DFT results

r2SCAN predicts that a Ga atom (bonded to 5 O; 3.64 Å from the defect) at an O vacancy (charge +2; the missing O was bonded to 2 In and 2 Zn; nearest metals Zn at 1.6 Å, Zn at 1.9 Å, In at 2.5 Å, In at 2.6 Å and Ga at 3.0 Å) in amorphous InGaZnO4 cooled from the melt at 270 K/ps (remark: such values missed their lab check; a learned potential made the glass; includes a lasting rearrangement of the glass) has a C_Q (e²qQ/h) of ⁷¹Ga of -14.8 MHz and a quadrupolar asymmetry of 0.89.

LAK on r2SCAN geometries predicts that a Ga atom (bonded to 4 O at 1.82 to 1.92 Å) in amorphous In-Ga-Zn oxide (In:Ga:Zn = 4:2:3) (defect-free, quenched sample 4) (remark: such values missed their lab check; a learned potential made the glass) has a C_Q (e²qQ/h) of ⁷¹Ga of -20.5 MHz.

LAK on r2SCAN geometries gives a Ga atom (bonded to 5 O at 1.88 to 2.12 Å) in amorphous In-Ga-Zn oxide (In:Ga:Zn = 1:2:1) (defect-free, quenched sample 1) (remark: such values missed their lab check; a learned potential made the glass) a C_Q (e²qQ/h) of ⁷¹Ga of 12.6 MHz.

r2SCAN with semicore states gives a Ga atom (bonded to 5 O at 1.89 to 2.06 Å) in amorphous In-Ga oxide (In:Ga = 1:2) (defect-free, quenched sample 1) (remark: such values missed their lab check; a learned potential made the glass) a C_Q (e²qQ/h) of ⁷¹Ga of -22.2 MHz.

HSE06 on r2SCAN geometries predicts that a Ga atom (bonded to 5 O; 2.55 Å from the defect) at interstitial H (charge +1; as a hydroxyl; nearest metals Ga at 2.3 Å, Ga at 2.5 Å, Ga at 2.5 Å, In at 2.6 Å and Zn at 3.0 Å) in amorphous multicomponent oxide with In, Ga and Zn cations in a mole ratio of 2:2:1 (remark: such values missed their lab check; a learned potential made the glass; the sign means little, as η is near 1) has a C_Q (e²qQ/h) of ⁷¹Ga of 9.2 MHz.

HSE06 on r2SCAN geometries predicts that a Ga atom (bonded to 4 O; 3.19 Å from the defect) at an O vacancy (charge 0; the missing O was bonded to 1 In and 2 Ga; nearest metals Ga at 1.6 Å, Ga at 1.9 Å, In at 2.0 Å, Ga at 3.2 Å and In at 3.2 Å) in amorphous oxide of In and Ga in the atomic ratio 3:1 (remark: such values missed their lab check; a learned potential made the glass) has a C_Q (e²qQ/h) of ⁷¹Ga of 17.9 MHz.

r2SCAN with semicore states gives a Ga atom (bonded to 5 O at 1.85 to 2.10 Å) in amorphous multicomponent oxide with In, Ga and Zn cations in a mole ratio of 1:3:2 (pristine structure from quench run 4) (remark: such values missed their lab check; a learned potential made the glass) a C_Q (e²qQ/h) of ⁷¹Ga of -18.5 MHz.

r2SCAN predicts that a Ga atom (neighbours O at 1.83, 1.86 and 1.89 Å; H at 1.56 Å; nearest metal Zn at 2.99 Å; 1.56 Å from the defect) at interstitial H (charge -1; as H on metal; nearest metals Ga at 1.6 Å, Ga at 2.5 Å, In at 2.7 Å, Ga at 2.9 Å and Ga at 3.4 Å) in amorphous multicomponent oxide with In, Ga and Zn cations in a mole ratio of 1:4:1 (remark: such values missed their lab check; a learned potential made the glass; usually not the lowest form at this charge) has a C_Q (e²qQ/h) of ⁷¹Ga of -20.7 MHz and a quadrupolar asymmetry of 0.79.

r2SCAN predicts that a Ga atom (bonded to 4 O; 3.17 Å from the defect) at an O vacancy (charge +2; the missing O was bonded to 2 Ga and 1 Zn; nearest metals Zn at 2.6 Å, Ga at 2.9 Å, Ga at 3.0 Å, Ga at 3.1 Å and Ga at 3.2 Å) in amorphous Ga-Zn oxide (Ga:Zn = 2:1) (remark: such values missed their lab check; a learned potential made the glass) has a C_Q (e²qQ/h) of ⁷¹Ga of 14.5 MHz and a quadrupolar asymmetry of 0.80.

r2SCAN gives a Ga atom (bonded to 4 O; 3.43 Å from the defect) at an O vacancy holding one H (charge +1; as H on metal; the missing O was bonded to 1 In, 2 Ga and 1 Zn; nearest metals Ga at 2.0 Å, Ga at 2.2 Å, Zn at 2.2 Å, In at 2.6 Å and Ga at 2.9 Å) in amorphous multicomponent oxide with In, Ga and Zn cations in a mole ratio of 2:3:1 (remark: such values missed their lab check; a learned potential made the glass; includes a lasting rearrangement of the glass; the sign means little, as η is near 1) a C_Q (e²qQ/h) of ⁷¹Ga of 12.1 MHz and a quadrupolar asymmetry of 0.99.

HSE06 on r2SCAN geometries gives a Ga atom (bonded to 4 O; 2.09 Å from the defect) at an O vacancy holding one H (charge +1; as H on metal; the missing O was bonded to 2 Ga and 1 Zn; nearest metals Zn at 1.9 Å, Ga at 2.1 Å, Ga at 2.2 Å, Ga at 3.2 Å and Zn at 3.2 Å) in amorphous oxide of Ga and Zn in the atomic ratio 1:1 (remark: such values missed their lab check; a learned potential made the glass) a C_Q (e²qQ/h) of ⁷¹Ga of 25.3 MHz.

r2SCAN gives a Ga atom (bonded to 4 O at 1.80 to 1.90 Å) in non-crystalline Ga2O3 (pristine structure from quench run 1) (remark: such values missed their lab check; a learned potential made the glass; the sign means little, as η is near 1) a C_Q (e²qQ/h) of ⁷¹Ga of 20.4 MHz and a quadrupolar asymmetry of 0.96.

LAK on r2SCAN geometries gives a Ga atom (bonded to 4 O at 1.83 to 1.90 Å) (the higher in coupling of 2 such) in amorphous multicomponent oxide with In, Ga and Zn cations in a mole ratio of 2:1:1 (pristine structure from quench run 7) (remark: such values missed their lab check; a learned potential made the glass) a C_Q (e²qQ/h) of ⁷¹Ga of 19.1 MHz.

r2SCAN gives a Ga atom (neighbours O at 1.89, 1.89, 1.99 and 2.02 Å; H at 1.71 Å; nearest metal In at 3.01 Å; 1.71 Å from the defect) at an O vacancy holding one H (charge +1; as H on metal; the missing O was bonded to 1 Ga and 2 Zn; nearest metals Ga at 1.8 Å, Zn at 2.0 Å, Zn at 2.3 Å, Zn at 2.9 Å and Zn at 3.2 Å) in amorphous In-Ga-Zn oxide (In:Ga:Zn = 5:1:3) (remark: such values missed their lab check; a learned potential made the glass) a C_Q (e²qQ/h) of ⁷¹Ga of -6.6 MHz and a quadrupolar asymmetry of 0.73.

HSE06 on r2SCAN geometries gives a Ga atom (bonded to 4 O; 3.70 Å from the defect) at interstitial H (charge -1; as H on metal; nearest metals Ga at 1.7 Å, In at 2.0 Å, Ga at 2.7 Å, In at 3.3 Å and In at 3.3 Å) in amorphous oxide of In and Ga in the atomic ratio 1:1 (remark: such values missed their lab check; a learned potential made the glass; usually not the lowest form at this charge; the sign means little, as η is near 1) a C_Q (e²qQ/h) of ⁷¹Ga of 12.9 MHz.

r2SCAN gives a Ga atom (bonded to 4 O; to 5 O without the defect; 2.43 Å from the defect) at an O vacancy holding one H (charge +1; as H on metal; the missing O was bonded to 2 In, 1 Ga and 1 Zn; nearest metals Zn at 1.9 Å, In at 2.2 Å, Ga at 2.4 Å, In at 2.6 Å and Zn at 3.1 Å) in amorphous multicomponent oxide with In, Ga and Zn cations in a mole ratio of 2:1:2 (remark: such values missed their lab check; a learned potential made the glass) a C_Q (e²qQ/h) of ⁷¹Ga of -25.0 MHz and a quadrupolar asymmetry of 0.81.

HSE06 on r2SCAN geometries gives a Ga atom (bonded to 5 O; 2.56 Å from the defect) at interstitial H (charge +1; as a hydroxyl; nearest metals Ga at 2.4 Å, In at 2.4 Å, Ga at 2.6 Å, Ga at 2.6 Å and In at 2.8 Å) in amorphous oxide of In and Ga in the atomic ratio 2:1 (remark: such values missed their lab check; a learned potential made the glass; includes a lasting rearrangement of the glass) a C_Q (e²qQ/h) of ⁷¹Ga of -18.0 MHz.

r2SCAN predicts that a Ga atom (bonded to 4 O; 3.21 Å from the defect) at interstitial H (charge -1; as H on metal; nearest metals Ga at 1.6 Å, In at 2.5 Å, In at 2.7 Å, Ga at 3.2 Å and Ga at 3.3 Å) in amorphous multicomponent oxide with In, Ga and Zn cations in a mole ratio of 3:2:1 (remark: such values missed their lab check; a learned potential made the glass; usually not the lowest form at this charge; includes a lasting rearrangement of the glass) has a C_Q (e²qQ/h) of ⁷¹Ga of -18.1 MHz and a quadrupolar asymmetry of 0.58.